Computed values

an O vacancy with added H near the interface of SiO2 on Si(001), 1.1 Å into the amorphous SiO2 from interface 1 by r²SCAN (remark: one site in one model; one charge is only metastable; the same calculation in HSE06 missed its lab check) => Fermi energy relative to the Si VBM at which charge states +1 and 0 are equally stable 1.08 eV, Fermi energy relative to the Si VBM at which charge states +1 and -1 are equally stable 1.11 eV, Fermi energy relative to the Si VBM at which charge states 0 and -1 are equally stable 1.13 eV